First-principles data

* hexagonal boron nitride, Al_B–N_B center, at the measured lattice, charge +1, spin 1/2, about C1 symmetry, nucleus: Al with 4 N at 1.74 to 2.04 Å, part of the defect, 2.75 Å from the atom with the most spin: PBEsol on HSE06 geometries integrated spin magnetization in the atom's Voronoi volume 0.016 electrons
* non-crystalline In-Ga oxide of metal composition In:Ga = 2:1, O atom (neighbours Ga at 1.91 Å (which has 4 O), Ga at 1.98 Å (5 O), In at 2.28 Å (6 O), In at 2.32 Å (6 O)), quenched sample no. 7, free of defects, convolved with a 1 eV broadening function, energies calibrated on the observed peak of ZnO: r2SCAN with half a core hole (remark: not checked against measurements; a learned potential made the glass) O K-edge XAS peak cross-section (1st of 3 peaks) 1.35 Mb, oxygen K-edge photoabsorption cross section at peak 2 of 3 0.98 Mb, oxygen K-edge X-ray absorption cross section at peak 3 of 3 1.06 Mb
* adsorbate-free Co(0001), C atom (bonded to H, 2 C and Co; one of 5 alike) of intact adsorbed CoCp(CO)2, adsorption density 1.19 nm⁻²: RPBE ΔSCF on r2SCAN+rVV10 geometries (remark: not checked against measurements) core-level C 1s binding-energy shift (relative to C bonded to H, 2 C and Co in gaseous CoCp(CO)2, after adding the adsorbate-free surface's work function) -1.58 eV
* ruthenium (#194), ordered substitutional alloy with Co occupying 1/16 of the Ru sites, P-6m2 Ru15Co cell, zero net charge, [0001] tensile loading, transverse and shear stresses relaxed: PBEsol (remark: may be of another magnetic state) true tensile stress at 12.2% strain 42.3 GPa, true tensile stress at 12.5% strain 42.2 GPa, true tensile stress at 12.8% strain 42.0 GPa, true tensile stress at 13.1% strain 41.8 GPa, true tensile stress at 13.8% strain 41.4 GPa, true tensile stress at 15% strain 40.4 GPa
* amorphous In-Ga oxide (In:Ga = 1:2), Ga atom (bonded to 4 O at 1.77 to 1.94 Å), defect-free, quenched sample 4: r²SCAN (remark: such values missed their lab check; a learned potential made the glass) ⁷¹Ga quadrupolar coupling constant C_Q 22.5 MHz, electric field gradient asymmetry parameter 0.89
* SiO2(101) (α-cristobalite, 4.9 single silanols/nm²), gain peak (mostly the umbrella of CH3 bonded to In) in the infrared difference spectrum (after less before, reacting groups only, field normal to the surface, 20 cm-1 line width) of the step O-SiMe3* + InMe3 → O-InMe2* + SiMe4 (earlier: SiMe3(NMe2) binds at O-H and loses NMe2 as HNMe2), A_cell = 1.6 nm²: r2SCAN+rVV10 (remark: such values missed their lab check in r2SCAN+rVV10; the product may have lower forms) harm. freq. 1191 1/cm
* beta-gallium oxide (#12), Zr_Ga–H_i center, lowest-energy structure taken separately for each charge: HSE06 (remark: not checked against measurements) formation energy change ΔE_form of the defect in charge state 0 for a -1.5% hydrostatic change in cell volume 210 meV, formation energy change ΔE_form of the defect in charge state 0 for a +1.5% hydrostatic change in cell volume -203 meV, strain-induced shift in formation energy under -2% in-plane biaxial strain on (001), charge state q = 0 490 meV, strain-induced shift in formation energy under +2% in-plane biaxial strain on (001), charge state q = 0 -464 meV, ΔEf (q = 0) at -1% strain under uniaxial stress along [100] 69 meV, ΔEf (q = 0) at +1% strain under uniaxial stress along [100] -64 meV
* alpha-alumina (#167), point defect Hg_Al, +2 charge state, S = 1/2, symmetry close to C1: r2SCAN on HSE06 geometries summed spin population Σρ(Al) -0.01 electrons, summed spin population Σρ(Hg) 0.18 electrons, summed spin population Σρ(O) 0.83 electrons
* gas-phase adduct of YCl3 with N2H4 preceding protonolysis to Y(NH2NH)Cl2 and HCl, singlet state: ωB97X-D3(BJ) d(Y–Cl) for the bond broken by the reaction 2.49 angstrom, Mayer bond order (MBO) of the Y–Cl bond cleaved during the reaction 0.89, d(H–N) for the bond broken by the reaction 1.02 angstrom, Mayer bond order (MBO) of the H–N bond cleaved during the reaction 0.95, Y–N distance (bond formed in the reaction) 2.46 angstrom, Mayer bond order for the yttrium–nitrogen bond established in the course of the reaction 0.52
* bare (0001) β-Si3N4, C atom (bonded to 3 H and Si; one of 3 alike) of intact adsorbed SiHMe3, adsorption density 0.67 nm⁻²: r2SCAN+rVV10 (remark: the surface is metastable, as it has a lower form; at best metastable, as a reacted form is lower) bonded C–H distance 1.09 angstrom, bonded C–Si distance 1.85 angstrom, z coordinate relative to the highest non-hydrogen atom of the slab without adsorbate 2.5 angstrom
* reaction RuO4* → RuO3* + O* on Ru/Si-terminated CsCl-type RuSi(110) precovered with 12.3 O per nm², lateral cell area: 0.97 nm²: harmonic transition-state theory on optB88-vdW//rev-vdW-DF2 (remark: the same calculation in rev-vdW-DF2 missed its lab check on clean surfaces' barriers; the surface itself rearranges; the layer rearranges into a higher form than its reference, and a lower one may exist; an adsorbed state may be short-lived; the layer has a lower arrangement that the search missed; the barrier may be too high, as the path starts above the reactants' lowest state; the search may have missed a lower arrangement of the layer; may include a further rebuilding of the surface; an earlier saddle may be higher; may be too fast, as any rise to the separated fragments isn't counted) decadic logarithm of the forward rate coefficient in s⁻¹ at 200 °C 6.0, decadic logarithm of the forward rate coefficient in s⁻¹ at 300 °C 7.2, decadic logarithm of the forward rate coefficient in s⁻¹ at 400 °C 8.0
* Al3InAs4 (#215), point defect Ru_i, alloy with ordered site occupancies, growth conditions best suited to forming the defect, μ_Ru − μ_Ru(elemental) = -0.6 eV: r2SCAN with HSE06 band edges (remark: a lower state may be missing; not checked against measurements) defect formation energy of the +2 charge state for EF at the valence band edge 1.62 eV, defect formation energy of the +1 charge state for EF at the valence band edge 2.14 eV, defect formation energy of the 0 charge state for EF at the valence band edge 3.03 eV, defect formation energy of the -1 charge state for EF at the valence band edge 5.20 eV, defect formation energy of the -2 charge state for EF at the valence band edge 6.97 eV, defect formation energy E^f for a mid-gap Fermi level 3.03 eV
* bare Al(111) substrate, ordered monolayer of the carboxylic acid C3H6O2 (R-COOH → RCOO* + ½ H2, R = ethyl): r2SCAN+rVV10 on rev-vdW-DF2 geometries (remark: this kind of calculation missed its lab check) packing density with the lowest energy per molecule among 3.63, 4.15 and 4.84 4.84 molecules/nm²
* near-interface V_Ga, fully strained (pseudomorphic) Al0.25Ga0.75N on GaN(0001), d = 6.2 Å from interface 1 into GaN, (0001) Ga-face of GaN abutting Al0.25Ga0.75N, NN: 4 N: HSE06 (remark: one site in one model; the defect moves or rebonds away from this site; this method missed its lab check; includes rebonding) ET,vert(+4→+3) − EV(GaN) 0.79 eV, lattice relaxation energy following the vertical +4 → +3 transition 0.69 eV, mass-weighted structural difference between the equilibrium geometries in charge states +4 and +3 15.0 amu^½ Å
* interstitial Na near the interface of Si4O5N2 on Si(001), 1.4 Å into the amorphous Si4O5N2 from interface 2, bonded to 6 O at charge +1: HISS (remark: one site in one model; shallow levels aren't counted) single stable charge state over the full range of EF in the Si gap 1 e
* CdMg3Te4 (#215), point defect P_Cd, alloy with an ordered atomic arrangement: r2SCAN+rVV10 on-site magnetic moment of P in the +2 charge state, integrated over the PAW sphere 0.08 Bohr magnetons, on-site magnetic moment of P in the 0 charge state, integrated over the PAW sphere 0.29 Bohr magnetons, on-site magnetic moment of P in the -2 charge state, integrated over the PAW sphere 0.06 Bohr magnetons
* Ru2Si (#62), C_i–V_Ru center, vacancy on the 4c Ru site whose nearest neighbor is Si at 2.44 Å, in a hole beside the vacant site: RPBE + defect scattering theory (remark: not checked against measurements; only metastable, as the same atoms are lower as a pair) Tr(Δρ0)/(3c) (c → 0) 62.2 μΩ cm per at.%
* bare Ir(111) substrate, ordered monolayer of the phosphonic acid C6H7O3P (R-PO(OH)2 → RPO3* + H2, R = phenyl), coverage 4.49 molecules nm⁻², 2 per surface cell: rev-vdW-DF2 (remark: this kind of calculation missed its lab check) coating thickness t (highest atom of the surface before coating to highest atom of the monolayer, H ignored) 7.1 angstrom
* a-InGaZnO (In:Ga:Zn = 2:3:1), O atom (bonded to 1 In, 1 Ga and 2 Zn; 2.93 Å from the defect) at an O vacancy with one H 2.5 Å away (charge -1; as H on metal; the missing O was bonded to 2 Ga and 1 Zn; the metals nearest to the vacant site are Ga at 1.4 Å, Zn at 1.6 Å, Ga at 2.9 Å, Ga at 3.4 Å and Zn at 3.4 Å): HSE06 on r2SCAN geometries (remark: such values missed their lab check; a learned potential made the glass; metals trap two of the electrons, and in HSE06 such forms are almost never as stable as charge +1) ¹⁷O C_Q 2.00 MHz
* monoclinic HfO2 (P21/c), C on O's site next to Sn on Hf's site, charge +1, spin 1/2, on the O site with 3 Hf at a mean 2.08 Å, about C1 symmetry, nucleus: Hf with 6 O at 2.04 to 2.17 Å and 1 C at 2.33 Å, 2.33 Å from the atom with the most spin: DD-PBE0 on HSE06 geometries (remark: this charge is never the stable one; the isotropic part lacks core polarization) ¹⁷⁷Hf isotropic hyperfine parameter a_iso 5.47 MHz, ¹⁷⁷Hf dipolar HFC A_dip (A∥ = A_iso + 2A_dip) 10.3 MHz
* non-crystalline Ga-Zn oxide of metal composition Ga:Zn = 5:1, Ga atom (bonded to 4 O; 3.12 Å from the defect) at an O vacancy with one H 2.1 Å away (charge -1; as H on metal; the missing O was bonded to 3 Ga; the metals nearest to the vacant site are Ga at 1.5 Å, Ga at 1.6 Å, Ga at 2.1 Å, Ga at 3.2 Å and Zn at 3.3 Å): LAK on r2SCAN geometries (remark: such values missed their lab check; a learned potential made the glass; metals trap two of the electrons) ⁷¹Ga quadrupolar coupling constant C_Q 24.3 MHz
* [Cu(C2H8N2)3]²⁺ in aqueous solution, octahedral, doublet, ligand bound by 6 amine N; ligand, in any protonation state: ethylenediamine: ωB97M-V/SMD//B3LYP-D4 with 12 explicit outer waters combined IAO charge of all outer-sphere H2O molecules 0.18 e
* monoclinic ZrO2 (P21/c), Mg on Zr's site next to N on O's site, charge 0, spin 1/2, on the O site with 3 Zr at a mean 2.09 Å, about C1 symmetry, nucleus: Zr with 7 O at 2.06 to 2.28 Å, 3.02 Å from the atom with the most spin: r2SCAN on HSE06 geometries (remark: the isotropic part lacks core polarization; in a test radical the isotropic part was over 25% off the all-electron value) anisotropic component (A∥ − A_iso)/2 of the ⁹¹Zr hyperfine tensor -2.62 MHz
* a-InGaZnO (In:Ga:Zn = 2:1:2), O atom (bonded to 2 In and 1 Zn; 3.40 Å from the defect) at an O vacancy with one H 3.5 Å away (charge -1; as H on metal; the missing O was bonded to 1 In, 1 Ga and 1 Zn; the metals nearest to the vacant site are Zn at 1.7 Å, In at 1.9 Å, In at 2.4 Å, Zn at 3.3 Å and In at 3.4 Å): HSE06 on r2SCAN geometries (remark: such values missed their lab check; a learned potential made the glass; it may ionize in a larger cell; metals trap two of the electrons, and in HSE06 such forms are almost never as stable as charge +1) ¹⁷O C_Q 5.61 MHz
* 4H-silicon carbide, F_C–V_C center, on two quasi-cubic C lattice sites, total spin moment 0 μB in the +3 charge state and 1 μB in the +2 charge state, a metastable rather than ground state in the +3 charge state: HSE06 ε(+3/+2) − Ev 0.94 eV, Ec − ε(+3/+2) 2.20 eV
* reaction NH* → H* + N* on Al/Co-terminated CoAl(110) precovered with 6.6 AlCl per nm², lateral cell area: 0.91 nm²: rev-vdW-DF2 (remark: this method missed its lab check on clean surfaces' barriers; the barrier may be too high, as the path starts above the reactants' lowest state; the layer rearranges into a higher form than its reference, and a lower one may exist) forward activation barrier from the adsorbed reactant 1.79 eV, reverse reaction barrier with respect to separately adsorbed products 1.70 eV, ETS(covered) − ETS(clean), both relative to the gas phase 0.72 eV
* rhombohedral Bi2Te3 (R-3m), Br on Te's site, on the 3a site with 6 Bi neighbours at a mean 3.27 Å: DD-RSH-CAM (remark: this method missed its lab check) most positive stable charge state 1 e, minimum stable charge q_min 0.00 e
* gaseous TaMe, name: methyltantalum: binary-encounter-Bethe (BEB) theory on G0W0 levels//ωB97X-D3(BJ) (remark: not checked against measurements) 8 eV total electron ionisation (EI) cross-section 0.708 Å², 10 eV total electron ionisation (EI) cross-section 2.10 Å², 12 eV total electron ionisation (EI) cross-section 3.41 Å², 15 eV total electron ionisation (EI) cross-section 5.14 Å², 20 eV total electron ionisation (EI) cross-section 7.49 Å², 30 eV total electron ionisation (EI) cross-section 9.94 Å²
* a single Ag adatom at a B step (with a triangular microfacet) of Pd(111): transition-state theory on PBEsol (remark: the same calculation in r2SCAN+rVV10 missed its lab check on barriers; the program warned about an electronic state) Γ_hop per path for step descent at 25 °C 1200 s⁻¹, Γ_hop per path for step descent at 100 °C 82000 s⁻¹, Γ_hop per path for step descent at 250 °C 1e+07 s⁻¹, Γ_hop per path for step descent at 400 °C 1.4e+08 s⁻¹
* rhombohedral lanthanum aluminate (#167), F_O–N_O center, defect charge of 0: r²SCAN (remark: such values missed their lab check, which had only other elements) initial-state La 3d core-level shift (CLS, binding-energy scale) from pristine bulk for one atom in the shell 3.5 Å from the defect center, higher in value of the shell's 2 site classes -0.15 eV, initial-state La 3d BE shift vs. pristine bulk (one atom, 3.6 Å from defect center) 0.02 eV
* SiH2I2* ⟶ SiHI2* + H* on a 10.1 nm⁻² F-precovered, Si-terminated PtSi(011) surface (b < a < c), lateral cell area: 1.58 nm²: optB88-vdW//rev-vdW-DF2 (remark: the same calculation in rev-vdW-DF2 missed its lab check on clean surfaces' barriers; the layer has a lower arrangement that the search missed; the surface itself rearranges; counts from the reactant's rearranged layer; the top may be too high, as its layer is in a higher form than the reactant's; may include a further rebuilding of the surface; it binds differently on the clean surface) ETS(covered) − ETS(clean), both relative to the gas phase -0.03 eV
* aqueous cleavage of the Si-O bond of Si(OH)3-OB(OH)2 (a cluster model of borosilicate glass) by F⁻ with NH4⁺, associative mechanism, 3 additional explicit waters, preformed etchant complex at 1 mol/L: ωB97M-V/C-PCM//B3LYP-D4 (remark: this method missed its lab check) free energy of the pre-reaction complex with respect to the isolated reactants at 25 °C 4.2 kJ mol⁻¹, ΔG_TS1 relative to the sum of the isolated reactants (Si–F bond making, T = 25 °C) 34.9 kJ mol⁻¹, G(adduct intermediate) − G(separated reactants) at 25 °C 1.2 kJ mol⁻¹, free energy of the second transition state (Si–O bond breaking) relative to the isolated reactants at 25 °C 48.4 kJ mol⁻¹, Gibbs free energy of the product complex relative to the separated reactants at 25 °C 19.1 kJ mol⁻¹